Calculated properties

Compound, Space group, System, Theory, Remark, Result
gas-phase ion-pair formation e⁻ + Et2S → CH3CHSCH2CH3⁺ + H⁻ + e⁻, -, parent molecule: diethyl sulfide, B2GP-PLYP-D3(BJ)//ωB97X-D3(BJ), not checked against measurements, 0 K thermochemical limit for the reaction 9.59 eV
gas-phase reaction SiCl(CH3)3 + SiH3NHSiH3 → Si(CH3)3(N(SiH3)2) + HCl, -, second reactant: a molecular model of an imide bridge; surface modeled: silicon nitride, CCSD(T)//ωB97X-D3(BJ), not checked against measurements, enthalpy of reaction at 298 K 33.7 kJ/mol
amorphous InGaZnO_x (In/Ga/Zn molar ratio 4/2/3), -, "In atom (bonded to 6 O at 2.03 to 2.37 Å), pristine structure from quench run 1", r2SCAN, "such values missed their lab check, which had only other elements; a learned potential made the glass", ¹¹⁵In NMR quadrupolar coupling parameter C_Q -308 MHz; η (EFG) 0.43
carborundum, P6_3mc, "(0001) cleavage through a layer of interstitial H, 4H polytype, H coverage 12.2 nm⁻² (1 per primitive surface cell), charge-neutral cell, cleaved between atomic planes spaced 1.89 Å apart, one face Si-terminated and the other C-terminated", r2SCAN, the guests by themselves already part the crystal, largest local moment μ_max for a cleavage gap opened by 0.25 Å without relaxation 0.26 μ_B; largest local moment μ_max for a cleavage gap opened by 0.45 Å without relaxation 0.27 μ_B; largest local moment μ_max for a cleavage gap opened by 0.65 Å without relaxation 0.27 μ_B; largest local moment μ_max for a cleavage gap opened by 0.9 Å without relaxation 0.27 μ_B; largest local moment μ_max for a cleavage gap opened by 1.4 Å without relaxation 0.27 μ_B; largest local moment μ_max for a cleavage gap opened by 2.2 Å without relaxation 0.27 μ_B
clean Si(100)-p(2×2) with buckled dimers, -, "surface Si atom (bonded to 3 Si, and to Mo of the adsorbate; 0.3 Å below the adsorbate-free surface's top heavy atom) beside the adsorbed product of the step MoO2Cl2 → MoO2Cl* + Cl*, θ = 0.85 nm⁻²", r2SCAN+rVV10, the product may have lower forms, smallest bond length d(Si–Si) 2.37 Å; max. Si-Si bond distance 2.41 Å; r(Si_surf–Mo_ads) 2.50 Å
"β-Si3N4(0001) surface with OH and NH densities of 6.0 and 6.0 nm⁻², respectively", -, "reaction O-H* + MoO2Cl2 → O-MoO2Cl* + HCl at a full inhibitor layer of (dimethylamino)trimethylsilane (bound by SiMe3(NMe2) + H* → SiC3H9* + C2H7N; 2.0 per nm²), less one molecule per cell,, cell footprint 1.50 nm², gas pressure set to 10 Pa", transition-state theory on rev-vdW-DF2//r2SCAN+rVV10, not checked against measurements; the slab has a lower form; with estimated vibrations, "Arrhenius E_a of the reaction from the adsorbed state at 400 °C 0.68 eV; common logarithm of the forward reaction rate coefficient (per second, from the adsorbed state) at 400 °C 8.1; base-10 logarithm of the reverse rate coefficient in s⁻¹ at 400 °C 10.5; log10 of the reaction probability per impingement at T = 400 °C -4.9"
amorphous InGaZnO4, -, "O atom (bonded to 3 In and 1 Ga; 3.47 Å from the defect) at an O vacancy holding two H (charge 0; as two H on metals; the missing O was bonded to 1 In, 1 Ga and 1 Zn; nearest metals Ga at 1.9 Å, Zn at 2.3 Å, In at 2.5 Å, Ga at 2.8 Å and Ga at 3.1 Å)", LAK on r2SCAN geometries, "such values missed their lab check; a learned potential made the glass; includes a lasting rearrangement of the glass; the sign means little, as η is near 1", ¹⁷O quadrupole coupling constant (C_Q) -2.16 MHz
the reaction MoOF2* → MoF2* + O* on Mo(110), -, -, non-spin-polarized r2SCAN+rVV10//rev-vdW-DF2 in VASP, the same calculation in rev-vdW-DF2 missed its lab check; these minima needn't be the lowest, "forward barrier height from the neighbouring reactant-side minimum to the transition state 0.239 eV; reverse reaction barrier, E_b,rev, from the minimum reached by downhill relaxation from the TS to the product side 0.004 eV"
aluminium nitride, P6_3mc, "hexagonal wurtzite, hydrostatic pressure held at 4 GPa, shear in the (0001)[1-100] system, other stresses kept at their hydrostatic values, stress and strain zeroed after pressurization", r2SCAN, -, strain perpendicular to the slip plane at a shear strain of 1.4% 0.0 %; strain perpendicular to the slip plane at a shear strain of 3.5% 0.1 %; strain perpendicular to the slip plane at a shear strain of 7% 0.3 %; strain perpendicular to the slip plane at a shear strain of 10.5% 0.6 %; strain perpendicular to the slip plane at a shear strain of 14% 1.0 %; strain perpendicular to the slip plane at a shear strain of 17.5% 1.3 %
a-SiO2 (4.1 OH/nm²), -, "reaction O-H* + SiH(NMe2)3 → O-SiH(NMe2)2* + HNMe2 (SiH(NMe2)3 = tris(dimethylamino)silane) at a full inhibitor layer of (dimethylamino)trimethylsilane (bound by SiMe3(NMe2) + H* → SiC3H9* + C2H7N; 2.8 per nm²), less one molecule per cell,, A = 1.45 nm² per cell", HSE06-D3(BJ)//r2SCAN+rVV10, not checked against measurements; a higher saddle may lie on the way; an unconfirmed saddle; one patch of a glass that a learned potential made; the slab has a lower form, "saddle-point energy relative to the isolated reactants 0.24 eV; transition-state energy relative to the adsorbed state 1.01 eV; ΔE‡ shift of the TS level by the inhibitor (inhibited − uninhibited, best site on each) 0.86 eV"
amorphous InGaZnO_x (In/Ga/Zn molar ratio 2/1/1), -, "O atom (bonded to 3 In and 1 Zn; 3.37 Å from the defect) at an O vacancy (charge +2; the missing O was bonded to 1 In and 2 Ga; nearest metals Ga at 2.3 Å, In at 2.5 Å, Ga at 2.6 Å, In at 3.1 Å and In at 3.6 Å)", r2SCAN, "not checked against measurements; a learned potential made the glass; without the cell's charged background, about 0.2 eV higher per unit of positive charge; with the core hole its sign may differ", "ΔE_B(O 1s, initial state) with respect to the pristine-film O average 0.26 eV; O 1s binding energy shift in the initial-state approximation, relative to the same atom without the defect 0.05 eV"
monoclinic HfO2, P21/c, "P on Hf's site, charge 0, spin 1/2, about C1 symmetry, nucleus: P with 3 O at 1.57 to 1.59 Å, part of the defect and with the most spin", r2SCAN on HSE06 geometries, this charge is never the stable one, Voronoi spin population of the atom 0.557 electrons
dissociation of adsorbed CH3O into adsorbed CH3 and O on Ru(10-11), -, -, rev-vdW-DF2, -, "stretched C-O bond length in the TS geometry (bond breaking) 1.88 Å; ν_imag of the transition state (magnitude, slab frozen) 603 cm⁻¹; net charge on the adsorbate at the saddle point (Bader partitioning) -0.59 e; zero-point energy correction to the forward activation energy -0.12 eV"
the Σ41 (443)[1-10] symmetric tilt grain boundary in CsCl-type RhAl, -, -, r2SCAN, not checked against measurements; a lower structure may exist, γ_GB 1.683 J/m²; V_exc per unit area 0.51 Å
amorphous InGaZnO_x (In/Ga/Zn molar ratio 4/1/1), -, "O atom (bonded to 4 In; 3.90 Å from the defect) at interstitial H (charge -1; as a hydroxyl; nearest metals In at 2.5 Å, Zn at 2.6 Å, In at 2.7 Å, In at 2.7 Å and In at 3.0 Å)", r2SCAN, "not checked against measurements; a learned potential made the glass; it may ionize in a larger cell; metals trap two of the electrons, and in HSE06 such forms are almost never as stable as charge +1; without the cell's charged background, about 0.2 eV higher per unit of positive charge; with the core hole its sign may differ", "ΔE_B(O 1s, initial state) with respect to the pristine-film O average -0.03 eV; O 1s binding energy shift in the initial-state approximation, relative to the same atom without the defect -0.12 eV"
the aqueous cleavage of the Si-Ge bond of SiH(GeH3)2-GeH3 (a cluster model of SiGe) by HF, -, "3 further explicit waters, etchant at 1 mol/L, an alternative to the lowest path found, direct path with no adduct", ωB97M-V/SMD//B3LYP-D4, this method missed its lab check; ωB97M-V's barriers for Ge and SiGe are far above those from measured etch rates, "overall free-energy barrier ΔG‡ (25 °C, largest climb from the reactants or any earlier minimum) 111.7 kJ/mol"